formula	case	functional	remark	core-level Hf 4f7/2 binding energy (from the vacuum level of the adsorbate-free surface, calibrated to one measured line) [eV]
fluorinated (1̄11) face of monoclinic-phase HfO₂ carrying 18.3 fluorine atoms per square nanometer	surface Hf atom (bonded to 4 F and 4 O; 2.2 Å below the adsorbate-free surface's top heavy atom; one of 2 alike) beside intact adsorbed CoCp(CO)2, coverage = 0.76/nm2	r2SCAN ΔSCF on r2SCAN+rVV10 geometries	its lab check passed, but had no case like this; the surface is metastable, as it has a lower form; its calibration, in a metal, may not carry over; a bond of the surface opens; less sure, as electrons probably drifted into a level that the hole pulls down; less sure for a transition metal in a compound	24.76